First-principles data

According to r²SCAN, a Si_2O≡Si• defect near the interface of the Al-doped HfO₂/SiO₂/Si(001) stack (interface 1 (SiO₂ on the upper Si(001) face), 0.6 Å into the Si) (remark: one site in one model; shallow levels aren't counted) has a ground-state charge state in the p-type limit (E_F at the Si VBM) of 1 e and a stable charge state at the Si CBM of 0.00 e.

At the HSE level, a Si dangling bond (backed by three O) with added S near the interface of SiO2 on Si(001) (3.1 angstroms inside the SiO₂ (amorphous) from interface 1) (remark: one site in one model; shallow levels aren't counted; a lower structure may be missing) shows a ground-state charge state in the p-type limit (E_F at the Si VBM) of 0.00 e and a stable charge state at the Si CBM of -1 e.